Formula	Symmetry	Functional	Mean spacing of the layers [Å]
VSnPt2Se8	C2/m	rVV10	5.455
monoclinic Cu2HfSe3	P21/m, #11	r2SCAN+D3(BJ)	6.202
monoclinic NbFe2Te3	P21/m, #11	rVV10	7.139
monoclinic WReS3Se	Cm, #8	r2SCAN+D3(BJ)	6.293
PdV2Te6	C2/m	r2SCAN+D3(BJ)	6.004
monoclinic SnGeS3	P21/c, #14	r2SCAN+rVV10	7.051
monoclinic Sn3Pt2S10	C2/m, #12	r2SCAN+D3(BJ)	5.821
monoclinic MnCo2Se6	C2/m, #12	rVV10	5.425
monoclinic HfZr2Se2Te4	Cm, #8	r2SCAN+D3(BJ)	6.616
monoclinic Hf2ZrSnS8	Pm, #6	r2SCAN+D3(BJ)	5.894
SnGeSe4	P21/m	HSE06+D3	6.296
monoclinic In2SSeTe	Cm, #8	rVV10	9.767
monoclinic SnI2	C2/m, #12	r2SCAN+rVV10	5.857
monoclinic HfPt4S4Se6	C2/m, #12	r2SCAN+D3(BJ)	5.599
monoclinic W2Mo3S4Se6	Cm, #8	r2SCAN+D3(BJ)	6.411
monoclinic NaOsOCl4	C2/m, #12	rev-vdW-DF2	5.782
Bi2Sb2Se3Te3	P2/m	HSE06+D3	10.14
monoclinic Ga6Te5Se	Cm, #8	HSE06+D3	7.558
monoclinic ZrSnSSe3	Pm, #6	HSE06+D3	6.307
monoclinic InAt3	C2/m, #12	HSE06+D3	7.234
monoclinic Hf2Ti2VSe10	C2/m, #12	r2SCAN+D3(BJ)	6.131
monoclinic HfSnSe4	P21/m, #11	HSE06+D3	6.375
monoclinic Zr4Se3Te5	Pm, #6	r2SCAN+D3(BJ)	6.582
monoclinic SnGeSSe3	Cm, #8	r2SCAN+D3(BJ)	6.133